Calculated properties

DFT-PBE predicts that a 2D sheet of MoWS₄ (+3% in-plane uniaxial strain perpendicular to the shortest lattice vector) has an ionisation energy of 5.77 eV.